Mo(110) coating on zircon-structured HfSiO4(101) by r2SCAN+rVV10 with HSE06 band edges → n-type barrier height 2.86 eV